First-principles data

formula, case, functional, remark, "core-level Si 2p binding energy (from the Fermi level, calibrated to one measured line) [eV]"
amorphous SiO2 sandwiched between two Pt(111) electrodes, Si atom (bonded to 2 O at 1.62 to 1.63 Å and 2 Pt at 2.29 to 2.33 Å; 2.1 Å into the amorphous SiO2 from the electrode's outer plane) in a stack, r²SCAN ΔSCF, "atoms' shifts narrowly missed their lab check; one small model of the interface; the stack has a lower, rebuilt form; the oxide's binding energies are probably too high", 100.98